Computed values

HfO2 in Pca21, Sc on Hf's site, net spin 2 μB at charge +1 and 1 μB at charge 0 by HSE06 (remark: the same atoms are lower as another defect; from an extrapolated curve; such values missed their lab check) -> E$_{rel}$ (q = +1, from the q = 0 geometry) 1.03 eV, Huang–Rhys factor in charge state +1, starting from the geometry of charge state 0 32
4H-SiC, Ru-for-Si substitution, on the hexagonal site of Si, net spin 1 μB at charge +1 and 0 μB at charge 0 by HSE06 (remark: such values missed their lab check) -> E$_{rel}$ (q = +1, from the q = 0 geometry) 0.24 eV, Huang–Rhys factor in charge state +1, starting from the geometry of charge state 0 2.9, ħΩ (charge +1, +1/0 configuration coordinate) 71 meV, E$_{rel}$ (q = 0, from the q = +1 geometry) 0.24 eV, Huang–Rhys factor in charge state 0, starting from the geometry of charge state +1 2.9, ħΩ (charge 0, +1/0 configuration coordinate) 72 meV